With HSE06 ΔSCF on r2SCAN+rVV10 geometries, we obtain for a surface Hf atom (bonded to 4 F and O, and to C of the adsorbate; 0.2 Å below the adsorbate-free surface's top heavy atom) beside reacted InMe3 (split into C2H6In (on F) and CH3 (on Hf)) on fluorinated monoclinic HfO2(-111) surface (18.3 F/nm²) (adsorption density 0.76 nm⁻²) (remark: its lab check passed, but had no case like this; the surface is metastable, as it has a lower form; its calibration, in a metal, may not carry over; other products may be lower; less sure for a transition metal in a compound) a binding energy Eb of the hafnium 4f7/2 level with respect to the vacuum level of the surface without adsorbates (calibrated to one measured line) of 24.46 eV.
Calculations on a Hf atom (in C7H10HfN; bonded to N and 6 C, and to 2 O of the surface) of the adsorbed product of the step O-Hf(C5H5)(NMe2)2* → O-Hf(C5H5)(NMeCH2)* + HNMe2 (earlier: HfCp(NMe2)3 binds at O-H and loses NMe2 as HNMe2) on α-cristobalite SiO2(101) with 4.9 single silanols per nm² (coverage 0.61 per nm²) with HSE06 ΔSCF on r2SCAN+rVV10 geometries (remark: its lab check passed, but had no case like this; its calibration, in a metal, may not carry over; the product may have lower forms; less sure for a transition metal in a compound) yield a binding energy Eb of the hafnium 4f7/2 level with respect to the vacuum level of the surface without adsorbates (calibrated to one measured line) of 20.97 eV.
With HSE06 ΔSCF on r2SCAN+rVV10 geometries, we obtain for a Hf atom (bonded to 4 O, and to N of the surface) of intact adsorbed Hf(OMe)4 on NH2- and NH-covered beta-phase Si3N4(0001) (6.0 and 6.0 per nm², respectively) (adsorption density 0.67 nm⁻²) (remark: its lab check passed, but had no case like this; its calibration, in a metal, may not carry over; less sure for a transition metal in a compound) a binding energy Eb of the hafnium 4f7/2 level with respect to the vacuum level of the surface without adsorbates (calibrated to one measured line) of 20.18 eV.
With PBEsol ΔSCF on r2SCAN+rVV10 geometries, we obtain for a Hf atom (in C9H24HfN3; bonded to 3 N, and to Ge of the surface) of the adsorbed product of the step Ge-H* + Hf(NEtMe)4 → Ge-Hf(NEtMe)3* + HNEtMe on Ge(100)-(2×1), with one H on each dimer atom (coverage 0.78 per nm²) (remark: its lab check passed, but had no case like this; its calibration, in a metal, may not carry over; the product may have lower forms; less sure for a transition metal in a compound) a binding energy Eb of the hafnium 4f7/2 level with respect to the vacuum level of the surface without adsorbates (calibrated to one measured line) of 19.70 eV.
With r2SCAN ΔSCF on r2SCAN+rVV10 geometries, we obtain for a Hf atom (bonded to 4 N, and to O of the surface) of intact adsorbed Hf(NMe2)4 on 0.25 ML O(hcp)/Ru(0001)-(2×2) (adsorption density 0.99 nm⁻²) (remark: its lab check passed, but had no case like this; its calibration, in a metal, may not carry over; less sure for a transition metal in a compound) a Hf 4f7/2 core-level binding energy relative to EF (calibrated against one experimental peak) of 15.30 eV.
With RPBE ΔSCF on r2SCAN+rVV10 geometries, we obtain for a Hf atom (bonded to 4 N) of gaseous tetrakis(dimethylamido)hafnium (Hf(NMe2)4) (single molecule in vacuum) (remark: its lab check passed, but lacked some of these elements; its calibration, in a metal, may not carry over; less sure for a transition metal in a compound) a Hf 4f7/2 CEBE (vs. vacuum, calibrated to one measured line) of 20.01 eV.